Calculated properties

| Compound | Case | Functional | Remark | Result |
|---|---|---|---|---|
| a-SiO2 functionalized with OH at 4.1 groups/nm² | C atom (in a molecule with no bond to the surface; bonded to H, 2 C and Hf; one of 5 alike) of intact adsorbed HfCp(NMe2)3, coverage 0.69 per nm² | r2SCAN ΔSCF on r2SCAN+rVV10 geometries | its lab check passed, but had no case like this; one small patch, and a learned potential made the glass; the surface is metastable, as it has a lower form; at best metastable, as a reacted form is lower | C 1s binding energy (referenced to the vacuum level of the adsorbate-free surface, calibrated to one measured line) 290.58 eV |
| reaction Mo((CH3)3CN)(NH3)* → Mo((CH3)3CN)(NH2)* + H* on Mo/N-terminated β-Mo2N(001) | - | harmonic transition-state theory on optB88-vdW//rev-vdW-DF2 | the same calculation in rev-vdW-DF2 missed its lab check on barriers; the program warned about an electronic state | decadic logarithm of the forward rate coefficient in s⁻¹ at 200 °C 10.7; decadic logarithm of the forward rate coefficient in s⁻¹ at 300 °C 11.0; decadic logarithm of the forward rate coefficient in s⁻¹ at 400 °C 11.2; log10 of the site-normalized backward rate constant in s⁻¹ at unit coverages, 300 °C -2.1 |